PBEsol predicts that neutral selenium on the tellurium site in Sn3TeSe3 (space group No. 11) (28-atom cell) has a density of states within about 0.4 eV of the Fermi energy of 0.381 states/eV per atom. HSE12 predicts that a neutral V vacancy (site 2 of 6) in V16SiC4 (space group C2/m) (42-atom cell) has a density of states within about 0.4 eV of the Fermi energy of 0.414 states/eV per atom. HSE06 predicts that a hafnium substitutional on calcium in Ca2Rh4NiB4 (space group No. 69) (1 in 8) has a density of states within about 0.4 eV of the Fermi energy of 0.165 states/eV per atom. r2SCAN gives Zn substituting for Cu in HfCuAl5 (space group P4/mmm) (1 in 4) a density of states within about 0.4 eV of the Fermi energy of 0.406 states/eV per atom.